Computed values

compound & symmetry & case & method & result \\
\hline
Ga$_2$BeS$_4$ & I-42m, no. 121 & - & HSE06 & theoretical band gap E$_g$ 3.43 eV \\
NaGaSiO4 & Pna21 & - & DD-r2SCANH with spin-orbit coupling & theoretical band gap E$_g$ 8.35 eV \\
Fe$_2$GeO$_5$ & P-1, no. 2 & - & r2SCAN & largest atomic magnetic moment 3.89 μB; magnetisation μ$_{0M}$ 0.00 T; E(lowest non-FM order) − E(FM) -80 meV per magnetic atom \\
ScVO4 & Cmcm & ion: Cu, by: interstitial, directions: 1 & HSE06 (on a learned potential's structures, which DFT didn't relax again where its forces were small, with any size correction from that potential's own relaxations, and in HSE06's lattice) & HSE06 migration barrier of interstitial Cu along the lowest-energy path 1.411 eV \\
NbTa$_{31}$Li$_{32}$O$_{64}$ & P-6m2, no. 187 & - & r2SCAN & magnetization M 0.00 μ_B/atom \\
SnIn$_2$ZnN$_4$ & I-42m, no. 121 & - & r2SCAN & magnetization M 0.00 μ_B/atom \\
ZrZnGe2 & P4/nmm & (112) surface & r2SCAN & surface energy per unit area 1.16 J/m2 \\
cubic AlAs & - & - & r2SCAN & hydrogenic donor binding energy 47.8 meV; a$_B$* of a hydrogen-like donor 14.5 Å; total (electronic + ionic) dielectric constant ε$_0$ for screening of a point charge 10.2 \\